Simulation summary

When 4H-silicon carbide ((0001) biaxial strain, ε = -0.8%) is calculated with PET-OMat-S+D3(BJ) (machine-learned potential), the strain-induced change in total energy is 2.536 meV atom⁻¹ and the average of the two in-plane principal stresses (tension taken as positive) is -5.018 GPa. When Zn₆STe₅ (P-4m2, tetragonal) is calculated with LDA, the theoretical energy band gap is 0.92 eV.